According to r2SCAN, a (010)-oriented surface of Ba2YbSc2S6 (C2/c) has an ionization potential of 2.12 eV.
At the r2SCAN level, Sm4MgGa6Al6 (Im-3m) shows a mean linear thermal expansion at 300 K in the full quasi-harmonic approximation by r2SCAN of 16.3 10⁻⁶/K, a share of the positive part of the expansion at 300 K that modes with a negative Grüneisen parameter cancel, by r2SCAN of 0.00 % and a thermal pressure coefficient with every mode excited by r2SCAN of 3.41 MPa/K.
At the r²SCAN, from the Fermi surface level, Rh2Pt (Immm) shows a mean plasma frequency of 8.54 eV.
At the r2SCAN level, AlP (aluminum monophosphide) (P42/mnm) shows a shear modulus of 35 GPa and a Young's modulus of 92 GPa.
According to r2SCAN, NiCrO2 (P21/m) (wavelength: 633, thickness: 10) has a share of sunlight that a flat surface absorbs of 72 %, a transmittance of daylight through a film 10 nm thick of 65 %, a width of the hyperbolic range of photon energy of 0.00 eV, a contrast of the reflectance between polarisations at 633 nm of 6 points and a redness a* less yellowness b* of 8.0.
According to r2SCAN, Ca4ZrN3 (P21/m) has a bulk modulus of 59 GPa.
At the r2SCAN level, a (0001)-oriented surface of DyZrB4 (P6/mmm) shows a work function of 3.04 eV.
At the the Boltzmann equation for a metal (on r²SCAN's electron-phonon coupling, with PBEsol's spin-orbit correction) level, Ta3B2 (Cmmm) (spin-orbit: if heavy) shows a phonon-limited resistivity at 300 K of 11.49 μΩ cm, a phonon-limited resistivity at 300 K along the best direction in r2SCAN, with any correction for spin-orbit coupling of 8.15 μΩ cm, a ratio of the highest to the lowest resistivity by direction in r2SCAN, with any correction for spin-orbit coupling of 2.25, a mean free path of electrons at 300 K in r2SCAN, with any correction for spin-orbit coupling of 14.9 nm, a Drude lifetime of the electrons at 300 K in r2SCAN, with any correction for spin-orbit coupling of 20.7 fs and a resistivity at 300 K of a square wire 8 nm wide in r2SCAN, with any correction for spin-orbit coupling of 23.3 μΩ cm.
At the r²SCAN+rVV10 level, LiZnTiWO6 (R3) shows a plasma frequency along a of 2.95 eV, a plasma frequency along b of 2.95 eV, a plasma frequency along c of 3.48 eV and a highest plasma frequency of any direction of 3.48 eV.
According to HSE06, RbErMgCl6 (P312) (remark: 4f levels left out) has a calculated band gap of 6.86 eV.
At the a fit to the RPA's screening (on r²SCAN's bands) level, AcAlN2 (P212121) shows an inverse range of the screening of 1.36 Å⁻¹.
According to r²SCAN, with independent particles, Bi4As3Te (Pm) has a film's extinction coefficient k at 193 nm of 1.67, a film's refractive index n at 193 nm of 1.02 and a thickness for an optical density of 3 at 193 nm of 68 nm.
According to r2SCAN, GaAsO4 (gallium(III) arsenate) (Cmmm) (temperature: 300, grain: 20) has a lattice thermal conductivity in its best direction at 300 K by the Boltzmann equation in r2SCAN of 41.18 W/(m K), a mean lattice thermal conductivity with one isotope of each element at 300 K by the Boltzmann equation in r2SCAN of 31.21 W/(m K), a share of the heat-carrying phonons' scattering that is by four-phonon collisions at 300 K by the Boltzmann equation in r2SCAN of 8.2 %, a free path beyond which half of the heat is carried at 300 K by the Boltzmann equation in r2SCAN of 49.9 nm, a lattice thermal conductivity along a at 300 K by the Boltzmann equation in r2SCAN of 38.36 W/(m K) and a lattice thermal conductivity along b at 300 K by the Boltzmann equation in r2SCAN of 13.15 W/(m K).
At the r2SCAN level, Li15Al2N2 (P3m1) (spin-restricted) shows a calculated band gap of 0.00 eV.
At the PBEsol level, DyMg2Ir3 (P-3m1) shows a bulk modulus of 150 GPa.
According to r²SCAN, from the optical spectrum, TbDyTe2 (R-3m) has a plasma energy of the free electrons of 5.90 eV.
According to r2SCAN, a (001)-oriented surface of Mo3Bi2 (I4/mmm) has a surface energy of 0.11 J/m2.
At the r2SCAN level, CaZn3BiSb2Te (P-3m1) shows a density of 5.90 g/cm³, an energy above competing phases of 60 meV/atom and a cohesive energy of 2.47 eV/atom.
At the r2SCAN level, a (110)-oriented surface of ScGaS3 (Cc) shows a surface energy of 0.40 J/m2.
At the r2SCAN level, MnFe (Pm-3m) shows a magnetic moment of 0.00 μB/atom.
At the r²SCAN+rVV10 level, a (201)-oriented surface of RbAgSe2 (P4/mbm) shows a surface energy of 0.31 J/m2.
At the r2SCAN level, a (011)-oriented surface of ScMo2C2H (Imm2) shows a surface energy of 2.02 J/m2.
At the Boltzmann equation in r²SCAN+U level, CuNb2O6 (copper(II) niobate) (Pbcn) (remark: without scattering by spins) shows a ratio of the best direction's lattice thermal conductivity to the worst's at 300 K by the Boltzmann equation in r2SCAN+U of 1.53, a lattice thermal conductivity in r2SCAN+U at 300 K in the worst direction of 3.40 W/(m K) and a mean lattice thermal conductivity at 300 K by the Boltzmann equation in r2SCAN+U of 4.47 W/(m K).
According to r2SCAN, Pd4AuO5 (P42/m) has a bulk modulus of 171 GPa.
According to r2SCAN, Pr3HfSb5 (P63/mcm) (spin-restricted) (remark: 4f levels left out) has a calculated band gap of 0.00 eV.
According to r2SCAN, Ag3CrO4 (C2) has a formation energy of -0.91 eV/atom.
At the r2SCAN level, Al4Si4C7 (R-3m) shows a volume of 10.8 Å³/atom.
At the r²SCAN+rVV10 level, AlN (aluminium nitride) (temperature: 300, grain: 20) shows a lattice thermal conductivity in its best direction at 300 K by the Boltzmann equation in r2SCAN of 359.40 W/(m K), a mean lattice thermal conductivity with one isotope of each element at 300 K by the Boltzmann equation in r2SCAN of 346.75 W/(m K), a share of the heat-carrying phonons' scattering that is by four-phonon collisions at 300 K by the Boltzmann equation in r2SCAN of 2.0 %, a free path beyond which half of the heat is carried at 300 K by the Boltzmann equation in r2SCAN of 279.5 nm, a lattice thermal conductivity along a at 300 K by the Boltzmann equation in r2SCAN of 359.40 W/(m K) and a lattice thermal conductivity along b at 300 K by the Boltzmann equation in r2SCAN of 359.40 W/(m K). In experiments on AlN (P63mc), the thermal conductivity is 180 W/(m K) (substrate ceramic).
According to r2SCAN, FrH (francium hydride) (Fm-3m) has a bulk modulus of 9 GPa.
According to r2SCAN, ScAg4 (I4/m) has a formation energy of -0.19 eV/atom.
At the r2SCAN level, Na7CN2 (P4/mmm) shows a density of 1.38 g/cm³, an energy above competing phases of 70 meV/atom, a cohesive energy of 2.69 eV/atom and a states at Fermi level of 0.24 per eV per atom.
At the r2SCAN level, IrZnIn2 (P42/mnm) shows a shear modulus of 58 GPa and a Young's modulus of 148 GPa.